Computed values

crystal & symmetry & method & charge neutrality level (CNL) measured from the top of the valence band [eV] \\
\hline
As2 Ca4 O1 & #122 & an estimate of the branch point (r²SCAN+rVV10) & 0.80 \\